Calculated properties

According to DFT (PBEsol), Mn$_2$Fe$_2$Ge$_2$N (No. 12) has a mean density of states in a window of roughly ±0.2 eV centred on E$_F$ of 0.899 states/eV per atom, a DOS spin polarization near E$_F$ of -21.41 % and a maximum atom-resolved spin moment of 1.323 μB.
According to DFT (PBEsol), Ni3AlZn2Ga (C2/m) has a mean density of states in a window of roughly ±0.2 eV centred on E$_F$ of 0.515 states/eV per atom.
At the DFT (r2SCAN) level, Nb$_4$Ge$_3$ (No. 139) (constrained to the Nb$_4$Sn$_3$ lattice) shows an average distance from each atom to its closest neighbor of 2.863 Å and a mean first-shell distance at the Ge site of 3.134 Å.
At the DFT (r2SCAN) level, Hf$_5$ZrRh$_4$ (No. 123) shows a theoretical density of 12.79 g/cc, an average distance from each atom to its closest neighbor of 2.831 Å, a cell parameter a of 3.290 Å, a lattice parameter c of 16.74 Å and a ⟨d$_{NN}$⟩ (Zr site, 14-fold coordination) of 3.236 Å.